Simulation summary

DFT-PBEsol run on Al₃Ga₂PAs₄ (Imm2) finished: shear sound speed (polycrystalline) = 3.207 km s⁻¹, ΘD (elastic) = 377.3 K, directionally averaged hole effective mass (harmonic mean) = 0.199 mₑ
DFT-PBEsol run on InTeS (Cmcm), at 1.5 GPa finished: largest Te–ligand distance in the first coordination shell = 2.949 angstrom, volumetric change = -3.081 %